Computed values

Al(CH3)2 adsorbed on Al/Co-terminated CoAl(110) precovered with 6.6 CH3 per nm², 0.91 nm² cell by rev-vdW-DF2 (remark: the layer rearranges into a higher form than its reference, and a lower one may exist; an adsorbed state may be short-lived) -> q_ads (Bader) 0.49 e, work-function difference between the surface with and without the adsorbate 0.24 eV, highest harmonic wavenumber of the adsorbate 2993 cm^-1
zinc-blende GeSi [F-43m], Rh on Ge's site, ordered model, neutral, 1 unpaired electron by HSE06 (partly with r2SCAN force constants) + T-matrix and Boltzmann transport (remark: the same calculation in r2SCAN missed its lab check; leaves out scattering by the defect's spin or reorientation; rough, as its electronic state depends on the k-points; the real, disordered material conducts heat much less well) -> lattice thermal conductivity at 300 K for a defect concentration of 1 × 10¹⁷ cm⁻³ 129 W m-1 K-1, lattice component of the thermal conductivity at 300 K with 1 × 10¹⁸ defects per cm³ 115 W m-1 K-1, lattice thermal conductivity κl (300 K, 1e19 defects/cm³) 77.8 W m-1 K-1, lattice contribution to the thermal conductivity at 300 K with 1 × 10²⁰ defects per cm³ 29.8 W m-1 K-1, phononic thermal conductivity at 300 K with 1 × 10²¹ defects per cubic centimetre 7.19 W m-1 K-1
β-Ga2O3 [C2/m, no. 12], nearest-neighbor Ca_Ga–Zr_Ga pair, charge +1, spin 1/2, on the Ga site with 6 O at a mean 2.00 Å and the Ga site with 6 O at a mean 2.00 Å, about C1 symmetry, nucleus: Zr with 6 O at 1.96 to 2.18 Å, part of the defect, 5.15 Å from the atom with the most spin by HSE06 -> ⁹¹Zr quadrupole coupling constant CQ 12.2 MHz, EFG asymmetry parameter η 0.73, spin density integrated over the atom's Voronoi cell 0.000 electrons
a-In–Ga–Zn–O with cation ratio In:Ga:Zn = 2:1:2, O atom (bonded to 1 Ga and 2 Zn at 1.80 to 1.98 Å), defect-free, quenched sample 6 by LAK on r2SCAN geometries (remark: such values missed their lab check; a learned potential made the glass) -> ¹⁷O quadrupole coupling C_Q (eQV_zz/h) 4.79 MHz
a-In–Ga–Zn–O with cation ratio In:Ga:Zn = 3:1:1, O atom (neighbours Ga at 1.96 Å (which has 3 O), In at 2.15 Å (4 O), In at 2.23 Å (5 O), In at 2.35 Å (6 O); 2.56 Å from the defect) at an O vacancy with one H 2.4 Å away (charge 0; as H on metal; the missing O was bonded to 3 In and 1 Ga; the metals nearest to the vacant site are Ga at 1.6 Å, In at 2.3 Å, In at 2.5 Å, In at 3.6 Å and Ga at 3.8 Å) by r2SCAN (remark: a learned potential made the glass; it may ionize in a larger cell; this form is never the stable one in HSE06) -> s-channel spin population in the atom's projector augmented-wave sphere 0.013 electrons, p spin population ρp inside the atom's PAW sphere 0.057 electrons
ordered Hf0.5Zr0.5O2 [Pc, no. 7], Cr_Hf defect, polar orthorhombic phase, Hf and Zr in alternate (001) planes, charge 0, spin 1, about C1 symmetry, nucleus: Zr with 7 O at 2.04 to 2.33 Å, 3.34 Å from the atom with the most spin by PBEsol on HSE06 geometries (remark: hardly checked against measurements for such a metal; the isotropic part is numerically unsure by about 3 MHz; the isotropic part lacks core polarization) -> isotropic hyperfine parameter a for zirconium-91 -5.56 MHz
a-In–Ga–Zn–O with cation ratio In:Ga:Zn = 3:2:1, Zn atom (bonded to 5 O at 1.95 to 2.20 Å), defect-free, quenched sample 3 by r2SCAN with semicore states (remark: such values missed their lab check; a learned potential made the glass) -> ⁶⁷Zn quadrupole coupling C_Q (eQV_zz/h) -14.4 MHz
hexagonal La2O3 [P-3m1, no. 164], Mn_La defect, charge +1, spin 3/2, about Cs symmetry, nucleus: La with 7 O at 2.36 to 2.70 Å, 3.95 Å from the atom with the most spin, mean of 2 alike by DD-PBE0 on HSE06 geometries (remark: this charge is never the stable one) -> spin density integrated over the atom's Voronoi cell 0.000 electrons
α-Al2O3 [R-3c, no. 167], Ge_Al defect, net spin 0 μB at charge +1 and 1 μB at charge 0 by r2SCAN + one-dimensional multiphonon theory with HSE06 coupling (remark: one charge is never the lowest (negative U); from an extrapolated curve; near or past the s-wave limit, so it only shows fast capture; such values missed their lab check badly, and real capture can be far faster) -> electron capture cross-section σn at 300 K via direct multiphonon emission, defect charge q = +1 before capture 1.2e-12 cm²
GaN, nearest-neighbor Fe_Ga–Ge_Ga pair, charge 0, spin 2, about C1 symmetry, nucleus: Ge with 4 N at 1.83 to 1.89 Å, part of the defect, 3.22 Å from the atom with the most spin by r2SCAN on HSE06 geometries (remark: the isotropic part lacks core polarization) -> ⁷³Ge Fermi contact hyperfine interaction 1.25 MHz, anisotropic ⁷³Ge hyperfine coupling constant b (A∥ = a + 2b) -0.07 MHz
unmodified iridium (111), ordered monolayer of the thiol C6H6S (R-SH → RS* + ½ H2, R = phenyl), 4.49 molecules per nm², 2 per cell by BEEF-vdW on rev-vdW-DF2 geometries (remark: not checked against measurements) -> surface work function prior to functionalisation 5.72 eV
tetragonal GeO2, nearest-neighbor Si_Ge–V_O pair, charge +2, C2v symmetry, local vibrational mode: the only one, mainly a stretch of O-Si by PBEsol at r2SCAN's lattice (remark: its lab check passed, but had no case like this) -> mode frequency (harmonic) 930 cm^-1
cubic NbC [Fm-3m, no. 225], vacancy-assisted Ta migration, on Nb's site, paired with a vacancy of Nb by r2SCAN (remark: not checked against measurements; activation energies built on it missed their lab check) -> Em (3D) 5.16 eV, E_saddle,max (solute hops) − E_min (solute–vacancy pair) 5.16 eV
a-InZnO (In:Zn = 2:1), O atom (bonded to 2 In and 1 Zn; 3.58 Å from the defect) at an O vacancy with one H 4.4 Å away (charge -1; as H on metal; the missing O was bonded to 2 In and 2 Zn; the metals nearest to the vacant site are In at 1.8 Å, In at 2.0 Å, Zn at 2.2 Å, Zn at 3.2 Å and In at 3.5 Å) by r2SCAN (remark: not checked against measurements; a learned potential made the glass; the structure isn't a minimum in HSE06; it may ionize in a larger cell; metals trap two of the electrons, and in HSE06 such forms are almost never as stable as charge +1; without the cell's charged background, about 0.2 eV higher per unit of positive charge; with the core hole its sign may differ) -> ΔEB(O 1s, initial state) with respect to the pristine-film O average -0.14 eV, O 1s binding energy shift without final-state effects, relative to the same atom in the absence of the defect 0.02 eV
Si, nearest-neighbor Pt_Si–S_Si pair, net spin 1 μB at charge -1 and 0 μB at charge -2, in a metastable form at charge -1 by HISS (remark: it has rearranged away from the named sites; one charge is never the lowest (negative U); such values missed their lab check) -> luminescence band width at 0 K for capture of an electron by the defect with charge -1 0.15 eV, emission linewidth at 0 K for hole capture by the -2 charge state 0.06 eV
hydroxylated anatase TiO2(001), with 4.7 terminal OH per nm², O atom (bonded to H and O; donating an H bond to O) of intact adsorbed H2O2, coverage 0.78 per nm² by r2SCAN ΔSCF on r2SCAN+rVV10 geometries (remark: the real surface's full reconstruction is left out) -> O 1s CLS in the initial-state approximation, relative to the substrate peak 1.79 eV
Al3O3N (amorphous), one Ne atom, at one cell's bottleneck, in a ring of 5 Al, 1 N and 4 O atoms, centred 1.07 Å from the nearest atom of the undisturbed glass, closest contact Ne to Al 2.10 Å by r2SCAN on r2SCAN+rVV10 geometries (remark: not checked against measurements; a learned potential made the glass; bonds of the glass change) -> overall permeation barrier along the optimal minimum-energy path (MEP) through the glass, referenced to the isolated gas species 3.15 eV, percolation barrier for diffusion through the glass, measured from the deepest site 2.40 eV
4H-SiC, Cl_i defect, 4H polytype, charge +1, no free-carrier scattering, 1e20 defects/cm³ by r2SCAN + T-matrix and Boltzmann transport (remark: this method missed its lab check on dopants that give free carriers; the defect's scattering is probably a little low) -> 300 K lattice thermal conductivity k⊥c 220 W m-1 K-1, lattice thermal conductivity along the c axis at 300 K 192 W m-1 K-1
zinc-blende InP [F-43m], Cu on In's site by r2SCAN+rVV10 with HSE06 band edges (remark: this method missed its lab check on levels) -> 0–0 transition energy for hole capture starting from charge state -2 0.80 eV, relaxation energy for hole capture in charge state -2 0.08 eV, emission linewidth at 300 K for hole capture by the -2 charge state 0.15 eV
Si on C's site near the interface of SiO2 on 4H-SiC(1-100), 0.7 Å into the 4H-SiC from interface 1, at a site bonded to 4 Si by r2SCAN (remark: one site in one model; shallow levels aren't counted; includes a wider rearrangement of the stack; a charge may be bound only by the small cell) -> q(EF = E_VBM), 4H-SiC 2 e, stable charge q for a Fermi energy at the 4H-SiC conduction-band edge 0.00 e
AlN(0001) with 0.75 F per top-layer Al atom, surface Al atom (bonded to 3 N and F; 1.8 Å below the adsorbate-free surface's top heavy atom; one of 3 alike) beside reacted SiMe3Cl (split into C3H9Si (on F) and Cl (on Al)), coverage 1.00 per nm² by HSE06 ΔSCF on r2SCAN+rVV10 geometries (remark: its lab check passed, but had no case like this; the slab has an unscreened polarization field; the slab's own field lowers the top's lines by roughly 0.55 eV against the substrate's; its calibration, in a metal, may not carry over; other products may be lower) -> Al 2p3/2 binding energy (referenced to the vacuum level of the adsorbate-free surface, calibrated to one measured line) 81.02 eV
layered hexagonal (held flat) GaN with Mg on 16.7% of the cation sites and Zr on 16.7% of the cation sites, clamped to the wurtzite phase's (0001) plane at -2% biaxial strain, one quasi-random Ga32Mg8Zr8N48 cell by r2SCAN+rVV10 -> mean qB(Ga) 1.67 e, mean qB(Mg) 1.70 e, mean qB(Zr) 2.30 e, mean qB(N) -1.78 e
a single Co adatom on bare InAs(110) by r2SCAN+rVV10 -> adatom–As bond length (shortest) at the lowest-barrier diffusion transition state 2.41 Å, height h at the TS of the most favorable hop, above the top atom of the clean surface -0.48 Å, Bader charge at the transition state for the most favourable hop 0.27 e, abs(μ_spin) on the adatom (Hirshfeld, easiest-hop saddle) 1.71 μB
SiO2/GaN structure with polar interfaces, O atom (bonded to 2 Si at 1.62 to 1.64 Å with an angle of 128°; 4.0 Å from the defect's centre; 1.4 Å into the amorphous SiO2 from the interface at the N face (000-1) of GaN) at an O vacancy (charge +2; 1.3 Å into the amorphous SiO2 from the interface at the N face (000-1) of GaN) in a stack by HSE06 (remark: one small model of the interface; includes a wider rearrangement of the stack) -> ground-state intrinsic atomic orbital charge q_IAO of O -0.90 e
cubic diamond (C), nearest-neighbor O_C–V_C pair, charge +1, spin 1/2, about Cs symmetry, nucleus: O with 3 C at 1.54 Å, part of the defect, 2.75 Å from the atom with the most spin by PBEsol on HSE06 geometries (remark: may be spin-contaminated) -> ¹⁷O A_iso 3.98 MHz, A_dip(¹⁷O) (A∥ = A_iso + 2A_dip) -0.76 MHz, electric quadrupole interaction constant eQV_zz/h of O-17 12.3 MHz, spin density integrated over the atom's Voronoi cell 0.008 electrons
NH3-assisted hydrolysis of the Si–H bond of the silicon cluster model SiH2(SiH3)-H in aqueous solution, 3 further explicit waters, etchant at 1 mol/L, associative path by PBE0-D3(BJ)/SMD//B3LYP-D4 (remark: this method missed its lab check) -> effective activation Gibbs energy at 25 °C (maximum rise above the lowest preceding minimum, reactants included) 80.2 kJ/mol, base-10 logarithm of the per-bond Eyring rate in s⁻¹ at 25 °C and an etchant concentration of 1 mol L⁻¹ -1.3
intermediate of the gas-phase reaction Zr(N(CH3)2)4 + Si(NH2)4 → Zr(N(CH3)2)3(NH2) + Si(NH2)3(N(CH3)2), singlet, with both the old and the new bonds; second reactant: a molecular model of an amino group; surface modeled: silicon nitride by ωB97X-D3(BJ) -> scissile Zr–N bond distance 2.34 Å, Zr-N MBO (bond broken on reaction) 0.40, scissile Si–N bond distance 1.80 Å, Si-N MBO (bond broken on reaction) 0.98, Zr-N internuclear distance for the bond formed in going from reactants to products 2.43 Å, Mayer bond index of the Zr-N bond that the reaction creates 0.37
zinc blende ZnO co-doped with 8.33% Na and 8.33% Sc on the cation sites, stress-free, one quasi-random Zn40Na4Sc4O48 cell by LDA (remark: the same calculation in HSE06 missed its lab check) -> theoretical Eg (counting any defect levels) 0.9 eV
a-In–Ga–Zn–O with cation ratio In:Ga:Zn = 4:1:1, O atom (neighbours In at 2.10 Å (which has 4 O), In at 2.11 Å (5 O), In at 2.11 Å (5 O); 2.68 Å from the defect) at an O vacancy holding one H (charge -1; as H on metal; the missing O was bonded to 4 In; nearest metals In at 1.8 Å, In at 2.1 Å, In at 2.5 Å, In at 2.5 Å and Ga at 3.4 Å) by r2SCAN (remark: such values missed their lab check; a learned potential made the glass; it may ionize in a larger cell; metals trap two of the electrons, and in HSE06 such forms are almost never as stable as charge +1) -> ¹⁷O quadrupole coupling C_Q (eQV_zz/h) 4.85 MHz, EFG asymmetry parameter η 0.17
zinc-blende GaAs [F-43m], Te on As's site next to a vacancy of As, in the lowest form on its migration path by PBEsol (remark: a rival form or path lies close; the same calculation in r2SCAN missed its lab check) -> relaxation volume in charge state -2 with the Fermi level at the valence band maximum -4.8 Å^3, relaxation volume in charge state -2 with the Fermi level at the conduction band minimum -39.0 Å^3
GaP, Pd_Ga defect, net spin 2 μB at charge -1 and 1 μB at charge -2 by r2SCAN (remark: the spin is unsure; this method missed its lab check) -> charge-state transition level (1−/2−) referenced to the VBM 1.20 eV, charge-state transition level (1−/2−) under the CBM 0.65 eV
amorphous In-Ga-Zn oxide (In:Ga:Zn = 1:2:1), O atom (of a hydroxyl; neighbours In at 2.17 Å (which has 6 O), In at 2.21 Å (6 O), In at 2.63 Å (5 O); H at 0.972 Å; 0.97 Å from the defect) at an O vacancy with two H 2.2 and 4.7 Å away (charge +2; as one H on metal and a hydroxyl; the missing O was bonded to 2 In, 1 Ga and 1 Zn; the metals nearest to the vacant site are Zn at 2.0 Å, Ga at 2.1 Å, In at 2.5 Å, In at 2.9 Å and Ga at 3.2 Å) by LAK ΔSCF on r2SCAN geometries (remark: a learned potential made the glass; without the cell's charged background, about 0.2 eV higher per unit of positive charge) -> O 1s chemical shift in binding energy, referenced to the average of all O sites in the defect-free film 1.58 eV